First-principles data

bare Cu(111) surface, C atom (in C4H10AlO; bonded to 3 H and C; one of 2 alike) of the adsorbed product of the step AlMe2(OiPr) → AlMe(OiPr)* + Me*, adsorbate coverage of 1.14 per nm² / RPBE ΔSCF on r2SCAN+rVV10 geometries (remark: not checked against measurements; the product may have lower forms) / core-level C 1s binding-energy shift (relative to C bonded to 3 H and C in gaseous AlMe2(OiPr), after adding the adsorbate-free surface's work function): -0.94 eV
the reaction SiHCl* → SiH* + Cl* on Si/Ti-terminated Ti5Si3(0001) / RPBE//rev-vdW-DF2 (remark: the program warned about an electronic state; no saddle, and the path may rise further) / E_max(proposed path) − E(adsorbed reactant): 0.15 eV
the product complex of the gas-phase reaction Mo(MeCp)(CO)2(NO) + SiH(OSiH3)3 → MoH(CO)2(NO) + Si(OSiH3)3(cyclo[C(CH3)CHCHCHCH]), singlet; second reactant: a molecular model of a hydride; surface modeled: silica / ωB97X-D3(BJ) / entropy relative to the separated reactants at 298 K and 1 bar: -209.1 J/(mol K) / q_Hirshfeld (first reactant fragment): 0.12 e
hydroxylated bixbyite In₂O₃(111), OH_br density = 3.4 nm⁻² (br = bridging), reaction O-H* + Ti(NMe2)4 → O-Ti(NMe2)3* + HNMe2 (first ligand exchange), cell cross-section 1.78 nm² parallel to the surface / r2SCAN+rVV10 (remark: other bonds change too) / ZPE shift of the forward reaction barrier, from the adsorbed state: -0.09 eV / ΔZPE of the transition state relative to the separated reactants: -0.07 eV / ZPE correction to the reaction energy, separated reactants → separated products: 0.06 eV
amorphous HfO₂ with 6.7 OH groups/nm², Si atom (bonded to 3 H and N) of intact adsorbed SiH3(NMe2), adsorbate coverage of 0.84 per nm² / r2SCAN ΔSCF on r2SCAN+rVV10 geometries (remark: its lab check passed, but had no case like this; one small patch, and a learned potential made the glass) / Si 2p3/2 BE (vs. E_vac of the adsorbate-free surface, one-point calibration to experiment): 105.93 eV
alpha-germanium, carbon-vacancy complex (V_Ge–C_Ge), at the measured lattice, charge -3, spin 1/2, about Cs symmetry, nucleus: Ge with 4 Ge at 2.45 to 2.46 Å, 5.81 Å from the atom with the most spin / DFT-HSE06 (remark: the isotropic part lacks core polarization) / ⁷³Ge A-tensor principal component with the smallest absolute value: -1.32 MHz / principal HFCC A(⁷³Ge), intermediate in magnitude: -1.56 MHz / ⁷³Ge principal hyperfine coupling constant (largest in magnitude): -3.82 MHz
silicon-doped wurtzite ZnO (4.17% of the cation sites) with 4.17% compensating cation vacancies, zero stress, single Zn₄₄Si₂O₄₈ SQS, lowest-energy unconstrained switching path found, 48 f.u. reversed / r2SCAN+rVV10 / transition-state volume per cation: 23.62 Å³ / (c/a)_TS: 1.606 / computed E_gap (at the transition state): 1.23 eV
zinc-blende gallium(III) phosphide, silicon–oxygen complex (Si_Ga–O_P), charge +1, spin 1/2, about Cs symmetry, nucleus: Ga with 3 P at 2.33 to 2.36 Å, with the most spin, mean of 2 alike / DD-PBE0 on HSE06 geometries (remark: this charge is never the stable one) / atomic spin population (Voronoi partitioning): 0.227 electrons
HfSiO4 [I41/amd], B on Si's site next to P on Si's site, charge +1, spin 1/2, about Cs symmetry, nucleus: O with 1 B at 1.62 Å and 2 Hf at 2.32 to 2.36 Å, with the most spin / DFT-HSE06 / p-orbital spin population in the atom's PAW sphere: 0.689 electrons
antiferrodistortive strontium titanium oxide, osmium atom occupying a titanium lattice site (Os_Ti), overall spin moment 2 μB when the defect charge is 0, 1 μB when it is -1 / DD-r2SCAN (remark: depends on the cell's size; may include a distortion of the host itself; such values missed their lab check) / vertical optical ionization energy, electron to the conduction band, initial charge state -1: 1.36 eV / vertical optical emission energy, defect to valence band, charge -1 before capture: 2.39 eV
gaseous SnFCl, name: chlorofluorotin / G0W0@ωB97X-D3(BJ)//ωB97X-D3(BJ) (remark: not checked against measurements) / binding energy of occupied level 2, counted from the highest, with levels of like energy grouped: 11.8 eV / binding energy of occupied level 3, counted from the highest, with levels of like energy grouped: 11.9 eV / binding energy of occupied level 4, counted from the highest, with levels of like energy grouped: 13.8 eV / binding energy of occupied level 5, counted from the highest, with levels of like energy grouped: 14.0 eV / binding energy of occupied level 6, counted from the highest, with levels of like energy grouped: 14.2 eV / binding energy of occupied level 7, counted from the highest, with levels of like energy grouped: 16.7 eV
the reaction MoO2(acac)2* → MoO2(acac)* + acac* on Mo(321) precovered with 9.0 NH per nm², 1.67 nm² cell, acac: acetylacetonate / rev-vdW-DF2 (remark: this method missed its lab check on clean surfaces' barriers; the barrier may be far too high, as the path may not begin at the reactant's lowest pose; the surface itself rearranges; the layer rearranges into a higher form than its reference, and a lower one may exist; the search may have missed a lower arrangement of the layer; any barrier to entering the layer is left out; only an estimate, as no saddle converged) / transition-state energy relative to the gas-phase reactant: -2.49 eV